Computed values

Formula & Symmetry & Case & Method & Remark & Result \\
\hline
TaVWSi6 & Fmm2 & (100) surface, 9.1 Å film & PBEsol & - & density of states within about 0.2 eV of the Fermi energy 0.631 states/eV per atom \\
tetragonal CaScTiPt2 & I-4m2, No. 119 & - & LDA & - & density of states within about 0.2 eV of the Fermi energy 0.868 states/eV per atom \\
cubic HfIrCuAl & F-43m, No. 216 & (110)-oriented surface, thickness t = 8.8 Å & HSE06 & - & density of states within about 0.2 eV of the Fermi energy 0.448 states/eV per atom \\
tetragonal PdAuAgCu & P4mm, No. 99 & (110)-oriented surface, thickness t = 8.1 Å & PBEsol & doubtful & density of states within about 0.2 eV of the Fermi energy 0.411 states/eV per atom \\
hexagonal Ti4SnC2P & P-6m2, No. 187 & - & BEEF-vdW & - & density of states within about 0.2 eV of the Fermi energy 0.353 states/eV per atom \\
orthorhombic SrAuIn & Pnma, No. 62 & (100)-oriented surface, thickness t = 3.8 Å & HSE12s & - & density of states within about 0.2 eV of the Fermi energy 0.754 states/eV per atom \\
MgMnCu2S4 & I-42m & (100) surface, 13.3 Å film & LDA & - & density of states within about 0.2 eV of the Fermi energy 0.301 states/eV per atom; spin polarization near EF 98.97 %; max. atomic spin moment ms 3.940 μ_B \\
hexagonal NbPtGe & P-6m2, No. 187 & (11-20)-oriented surface, thickness t = 10.8 Å & MS-PBEl & - & density of states within about 0.2 eV of the Fermi energy 0.626 states/eV per atom \\
monoclinic PtTa2S6 & C2/m, No. 12 & two-dimensional crystal, 1L nanosheet & r2SCAN+D3(BJ) & - & density of states within about 0.2 eV of the Fermi energy 0.112 states/eV per atom \\
ThBrCl & P21/m & sheet, 1 layer & r2SCAN+SOC & - & density of states within about 0.2 eV of the Fermi energy 0.422 states/eV per atom \\
CaInF6 & - & (001) film, about 13 Å thick & PBEsol & - & density of states within about 0.2 eV of the Fermi energy 1.981 states/eV per atom \\
MoAs2 & C2/m & (010) surface, 9.8 Å film & LDA & - & density of states within about 0.2 eV of the Fermi energy 0.548 states/eV per atom \\
Cr8Ru5 & - & (10-11) thin film, with a thickness of about 8 Å & r²SCAN & - & density of states within about 0.2 eV of the Fermi energy 1.095 states/eV per atom \\
tetragonal BaFe2Se4 & I4/m, No. 87 & (101)-oriented surface, thickness t = 4.3 Å & vdW-DF-cx & not the ground state; doubtful & density of states within about 0.2 eV of the Fermi energy 0.985 states/eV per atom \\
cubic Hf2CuGa & Fm-3m, No. 225 & (110)-oriented surface, thickness t = 9.2 Å & HSE06 & - & density of states within about 0.2 eV of the Fermi energy 0.620 states/eV per atom \\
hexagonal Mg3La3PdAu2 & P-62m, No. 189 & (10-10)-oriented surface, thickness t = 20.1 Å & r2SCAN+SOC & - & density of states within about 0.2 eV of the Fermi energy 0.823 states/eV per atom \\
tetragonal MnIr4 & I4/m, No. 87 & (001)-oriented surface, thickness t = 5.7 Å & r²SCAN & not the ground state & density of states within about 0.2 eV of the Fermi energy 1.140 states/eV per atom; spin polarization near EF 15.54 %; max. atomic spin moment ms 4.180 μ_B \\
Fe2AgS3 & - & (001) film, about 11 Å thick & LDA & doubtful & density of states within about 0.2 eV of the Fermi energy 0.727 states/eV per atom; spin polarization near EF -21.64 %; max. atomic spin moment ms 2.148 μ_B \\
tetragonal Ta3Si & I-4, No. 82 & (110)-oriented surface, thickness t = 14.4 Å & optB88-vdW & - & density of states within about 0.2 eV of the Fermi energy 0.772 states/eV per atom \\
MoPd2 & Cmcm & (100) surface, 16.4 Å film & r2SCAN+SOC & - & density of states within about 0.2 eV of the Fermi energy 0.810 states/eV per atom \\
WPt2 & - & (010) thin film, around 8 angstroms thick, outermost platinum swapped out for gold & MS0 & - & density of states within about 0.2 eV of the Fermi energy 0.869 states/eV per atom \\
Pt5Ag6 & C2/m & (100) surface, 9.1 Å film & r2SCAN+SOC & - & density of states within about 0.2 eV of the Fermi energy 0.662 states/eV per atom \\
Rh3Pt7 & C2/m & (100) surface, 6.9 Å film & HSE06 & doubtful & density of states within about 0.2 eV of the Fermi energy 0.834 states/eV per atom \\
orthorhombic CaAuZn2 & Cmcm, No. 63 & (001)-oriented surface, thickness t = 10.2 Å & r²SCAN & doubtful & density of states within about 0.2 eV of the Fermi energy 0.452 states/eV per atom \\